Computed values

compound	case	method	remark	bond length d(Si-H) [Å]	min. Si-N bond distance [Å]	max. Si-N bond distance [Å]	height h above the top non-H atom of the adsorbate-free slab [Å]
amorphous SiO₂ after drying, with 1.4 free OH/nm² and exposed, strained Si centers	Si atom (bonded to H and 3 N) of intact adsorbed SiH(NMe2)3, surface coverage 0.69 nm⁻²	r²SCAN+rVV10	one small patch, and a learned potential made the glass; the surface is metastable, as it has a lower form; at best metastable, as a reacted form is lower	1.46	1.69	1.86	0.6